According to DFT-r2SCAN, Ir substituting for Hf ($\mathrm{Ir_{Hf}}$) in monoclinic HfO$_{2}$ [P2$_{1}$/c] (total magnetic moment 1 μB for q = 0 and 0 μB for q = -1) (remark: such barriers missed their lab check, and real ones can be far lower) has a classical electron-capture energy barrier from the crossing of the configuration-coordinate curves, initial charge 0 of 0.86 eV and an E$_{b}$ (Marcus), electron capture, q = 0 of 0.94 eV. According to HISS, Sb on Si's site in beta-Si3N4 [P63/m] (net spin 0 μB at charge -1 and 1 μB at charge -2) (remark: it has rearranged away from the named sites; such barriers missed their lab check, and real ones can be far lower) has a classical electron-capture energy barrier from the crossing of the configuration-coordinate curves, initial charge -1 of 0.01 eV and an E$_{b}$ (Marcus), electron capture, q = -1 of 0.01 eV.